Simulation summary

Within DD-RSH-CAM, Li on As's site in monoclinic As2Se3 in P21/c (on the 4e site with 3 Se neighbours at a mean 2.42 Å) is found to have a distance between Li and its nearest neighbor Se in the +2 charge state of 2.58 Å, a lithium displacement from the lattice site in the +2 charge state of 1.96 Å, a distance between Li and its nearest neighbor Se in the 0 charge state of 2.59 Å, a lithium displacement from the lattice site in the 0 charge state of 1.09 Å, a distance between Li and its nearest neighbor Se in the -2 charge state of 2.49 Å and a lithium displacement from the lattice site in the -2 charge state of 0.25 Å.